Calculated properties

Compound  Symmetry  Method  Formation energy [eV per atom]
AsPPd$_2$Sr  I4mm, #107  DFT-PBE  -0.79